Calculated properties

With LAK on r2SCAN geometries, we obtain for a Ga atom (neighbours O at 1.85, 1.86, 1.89 and 2.10 Å; nearest metal Ga at 2.86 Å; 1.85 Å from the defect) with the most spin in its sphere at an O vacancy (charge +1; the missing O was bonded to 1 In, 1 Ga and 2 Zn; nearest metals Ga at 1.8 Å, Zn at 2.0 Å, In at 2.3 Å, Zn at 2.6 Å and Ga at 3.5 Å) in underdense amorphous InGaZnO$_{4}$ of density 5.53 g/cm³ (remark: not checked against measurements; a learned potential made the glass; the isotropic part lacks core polarization; this form is never the stable one in HSE06) an isotropic component of the ⁶⁹Ga hyperfine coupling tensor of 824 MHz, a principal hyperfine parameter A$_{ii}$(⁶⁹Ga), smallest by absolute value of 791 MHz, an intermediate-magnitude principal value of the ⁶⁹Ga hyperfine tensor of 793 MHz and a principal ⁶⁹Ga hyperfine coupling constant of largest magnitude of 888 MHz.

With r2SCAN+rVV10, we obtain for the reaction O-H* + InMe3 → O-InMe2* + CH4 (first ligand exchange) on amorphous SiO$_{2}$ with a surface OH density of 4.1 nm⁻² (simulation box cross-sectional area: 1.45 nm2) (remark: one patch of a glass that a learned potential made) a length of the new indium–oxygen bond in the reaction product of 2.24 Å.